Simulation summary

gas-phase dissociative attachment (e + TeH(CF3) → CF3 + TeH⁻) was studied in ωB97M-V//ωB97X-D3(BJ) (remark: not checked against measurements), where its thermochemical threshold energy at 0 K equals 0.21 eV.
Within CCSD(T)//ωB97X-D3(BJ), the reaction BFI2(g) + e⁻ → BI2⁺(g) + F(g) + 2e⁻ (remark: not checked against measurements) is found to have a thermochemical threshold energy at 0 K of 13.64 eV.
Within B2GP-PLYP-D3(BJ)//ωB97X-D3(BJ), the gas-phase dissociative electron attachment e⁻ + SnMeBr2 → SnMeBr + Br⁻ (remark: not checked against measurements) is found to have a thermochemical threshold energy at 0 K of -1.26 eV.
Within r2SCAN-D4//ωB97X-D3(BJ), the gas-phase dissociative electron attachment e⁻ + BCpCl2 → BCl2⁻ + Cp (remark: not checked against measurements) is found to have a thermochemical threshold energy at 0 K of 2.22 eV.